tmeda adsorbed on Al-terminated Ni2Al3(10-11), tmeda: tetramethylethylenediamine / detailed balance with unit sticking on rev-vdW-DF2 (remark: this method missed its lab check on binding energies) / log10 k_des (s⁻¹) at 200 °C 2.7 / log10 k_des (s⁻¹) at 300 °C 5.6 / log10 k_des (s⁻¹) at 400 °C 7.5
AlH2(Me-amd) adsorbed on Al/Cu-terminated η2-CuAl(001) (axes b < c < a), Me-amd: N,N'-dimethylacetamidinate / detailed balance with unit sticking on rev-vdW-DF2 (remark: this method missed its lab check on binding energies) / log10 k_des (s⁻¹) at 200 °C -3.6 / log10 k_des (s⁻¹) at 300 °C 0.7 / log10 k_des (s⁻¹) at 400 °C 3.7